Simulation summary

Crystal, System, Method, Remark, Result
reaction TiI4* + Si* → TiI3* + SiI* on Si/Ti-terminated C54-TiSi2(131) (axes a < b < c), -, RPBE//rev-vdW-DF2, this method puts whole depositions too far uphill, ΔrE for separately adsorbed species -0.33 eV
"decomposition Al(C2H5)3Cl* → Al(C2H5)2Cl* + C2H5* on CuAl(001) in its η2 phase (Al/Cu-terminated, axes b < c < a)", -, RPBE//rev-vdW-DF2, this method puts whole depositions too far uphill, ΔrE for separately adsorbed species -0.70 eV
dissociation of adsorbed N2O into adsorbed N2 and O on CH2CHCHCH2-precovered Ru(0001) (2.0 CH2CHCHCH2 per nm²), 1.02 nm² cell, rev-vdW-DF2, not checked against measurements, ΔrE for separately adsorbed species -2.68 eV
surface step ZrBr4* + SiCl3* → ZrBr3* + SiBrCl3* at the Si-terminated (021) surface of ZrSi2 (axes c < a < b), -, RPBE//rev-vdW-DF2, this method puts whole depositions too far uphill, ΔrE for separately adsorbed species 0.50 eV
"InN (0001) surface, 2×2, In adatoms, otherwise adsorbate-free", "reaction NH3(g) → NH2* + H* (dissociative adsorption; NH2 goes to the In rest atom and H to the In adatom) at an adatom and the nearest rest atom (bare In and bare In), 1.30 nm² cell", r2SCAN+rVV10, not checked against measurements; its electronic state is in doubt; the path was followed in a higher electronic state, reaction energy from separated reactants to product -1.49 eV
breakdown of CHN(C)CHCHN already adsorbed on Co/Si-terminated CoSi2(110) into CHCHN* and CHNC*, -, r2SCAN+rVV10//rev-vdW-DF2, not checked against measurements; the surface itself rearranges, ΔrE for separately adsorbed species -0.54 eV
reaction Hf(MeCp)2(NH)* → Hf(MeCp)2N* + H* on Hf/N-terminated HfN(100), -, rev-vdW-DF2, "this method puts whole depositions too far uphill; an adsorbate's ring lies on the surface, and has nearly left its metal", ΔrE for separately adsorbed species 0.28 eV
surface step SiH3CH3(ads) → CH3(ads) + SiH3(ads) on Co/Si-terminated CoSi(100) with a preadsorbed Cp coverage of 1.9 nm⁻², 1.56 nm² cell, RPBE//rev-vdW-DF2, not checked against measurements; it may split as it lands, ΔrE for separately adsorbed species 0.19 eV
NH2* → NH* + H* on Ir(100), -, r2SCAN+rVV10//rev-vdW-DF2, not checked against measurements, ΔrE for separately adsorbed species 0.10 eV
a-SiO2 with 4.1 OH/nm², "etch step (*O)3SiF + HF(g) + NH3(g) → (*O)2SiF2 + *OH + NH3(g) (HF breaking the Si-O back bond, with NH3 as the proton's relay), at a site where one Si atom starts bonded to F at 1.59, O at 1.60, O at 1.63, O at 1.63 Å, 1.45 nm² cell", rev-vdW-DF2//r2SCAN+rVV10, "not checked against measurements; one patch of a glass that a learned potential made; one site of one small amorphous model; the reference surface relaxed to a lower form; the surface is metastable, as it has a lower form", "ΔE_rxn (separated reactants → separated products) -0.90 eV; energy of reaction at the most favorable site found, from isolated reactants to desorbed products -1.53 eV; reaction energy with products still adsorbed, relative to the separated reactants -1.64 eV"
amorphous phase of InGaZnO4, "reaction Zn-O + HCl → Zn-Cl + H-O of one molecule with one Zn-O bond, at one 2.05 Å bond picked for a low transition state, with the attacked Zn bonded to 4 O, and the leaving O to 2 Ga and 2 Zn at angles of 99°, 113° and 126° to the bond", r2SCAN on r2SCAN+rVV10 geometries, the same calculation in r2SCAN+rVV10 missed its lab check on reaction energies; a learned potential made the glass; other bonds change too; the search is unsure in glasses with a metal; the molecule falls apart with no barrier, "energy of reaction from the separated gas molecule and glass, negative when energetically favored 0.01 eV"
"step Al(CH3)I* → AlI* + CH3* on the θ phase of CuAl2, (101) facet, Al/Cu-terminated", -, r2SCAN+rVV10//rev-vdW-DF2, this method puts whole depositions too far uphill, ΔrE for separately adsorbed species 0.06 eV
bare a-Al2O3, "etch step *OH + *OH → *O + H2O(g) (H2O forming from OH and a neighbouring OH; once the site has reacted with 2 HF), at a site with one O that starts bonded to H at 0.97, Al at 1.86 and Al at 1.87 Å, whose 0.97 Å bond breaks, 1.11 nm² cell", HSE06-D3(BJ)//r2SCAN+rVV10, not checked against measurements; one patch of a glass that a learned potential made; the initial surface may have a lower form, "reaction energy ΔE with the products at infinite separation 1.67 eV; reaction energy to the adsorbed products, before desorption 1.22 eV"
cyclo[C(CHCH)CHCHCHCH]_ad → CHCHCHCHCCHCH_ad on the (100) surface of Rh, -, r2SCAN+rVV10//rev-vdW-DF2, not checked against measurements, ΔrE for separately adsorbed species 0.31 eV
Cl–H bond scission of HCl* to Cl* + H* over the Si/Ti termination of Ti5Si3(0001), -, rev-vdW-DF2, not checked against measurements; the program warned about an electronic state, ΔrE for separately adsorbed species -3.69 eV
"Ge(111) capped by a monolayer of H, one on each topmost Ge", "etch step (*Ge)GeCl3 + H(g) → *Ge• + GeHCl3(g) (H• breaking the last Ge-Ge back bond), 1.25 nm² cell", rev-vdW-DF2//r2SCAN+rVV10, not checked against measurements; its electronic state is in doubt, "ΔE_rxn (separated reactants → separated products) -1.05 eV; reaction energy with products still adsorbed, relative to the separated reactants -1.32 eV; energy to desorb the gaseous product 0.27 eV"
ZnF2(110) surface with one added formula unit of ZnF2, "ligand transfer F* + AlCl(CH3)2 → CH3* + AlFCl(CH3), which hands CH3 to the added Zn atom (originally bonded to 5 F), 1.65 nm² cell", RPBE//r2SCAN+rVV10, not checked against measurements; a surface atom is also pulled from its site, "ΔE_rxn (separated reactants → separated products) -1.36 eV; reaction energy with products still adsorbed, relative to the separated reactants -1.88 eV; energy to desorb the gaseous product 0.53 eV"
surface reaction SiI3CH2CHCH2(a) → CH2CHCH2(a) + SiI3(a) on NiSi(010) terminated by both Ni and Si atoms (cell with b < a < c), -, r2SCAN+rVV10//rev-vdW-DF2, not checked against measurements; an adsorbate has partly split, ΔrE for separately adsorbed species -0.99 eV
elementary step Ta(N(CH3)2)4(NH2)* → Ta(N(CH3)2)3(NH2)* + N(CH3)2* on the N-terminated ε-TaN(10-11) surface, -, rev-vdW-DF2, this method puts whole depositions too far uphill, ΔrE for separately adsorbed species -2.33 eV
Pt(111): SiH2OC(CH3)(CHC(CH3)(O))* -> SiHOC(CH3)(CHC(CH3)(O))* + H*, -, RPBE//rev-vdW-DF2, not checked against measurements, ΔrE for separately adsorbed species -1.04 eV
the reaction Ni(CH2CHCH2)2* + H* → Ni(CH2CHCH2)* + CH3CHCH2* on Al-terminated Ni2Al3(10-11), -, r2SCAN+rVV10//rev-vdW-DF2, this method puts whole depositions too far uphill, ΔrE for separately adsorbed species -0.86 eV
reaction Hf(CH2)(CH3)Cp2* → Hf(CH3)Cp2* + CH2* on Si-terminated HfSi(210) (axes b < c < a), -, RPBE//rev-vdW-DF2, this method puts whole depositions too far uphill, ΔrE for separately adsorbed species 0.23 eV
dissociation of adsorbed CH3CH into adsorbed CH3 and CH on the Al-terminated NiAl(100) surface, -, r2SCAN+rVV10//rev-vdW-DF2, not checked against measurements, ΔrE for separately adsorbed species -0.51 eV
Cl transfer from adsorbed SiClI2 to the Mo/Si-terminated tetragonal MoSi2(110) surface to give SiI2* and Cl*, -, RPBE//rev-vdW-DF2, not checked against measurements, ΔrE for separately adsorbed species 0.18 eV